Simulation summary

1. α-quartz SiO2 (P3221), interstitial F next to interstitial H, charge 0: r²SCAN net Bader charge of one oxygen atom located 3.3 Å from the centre of the defect -1.61 e, net Bader charge of one oxygen atom located 3.4 Å from the centre of the defect -1.62 e, net Bader charge of one silicon atom located 3.5 Å from the centre of the defect 3.23 e, net Bader charge of one oxygen atom located 3.5 Å from the centre of the defect -1.61 e, net Bader charge of one oxygen atom located 3.8 Å from the centre of the defect -1.62 e, net Bader charge of one silicon atom located 4.0 Å from the centre of the defect 3.23 e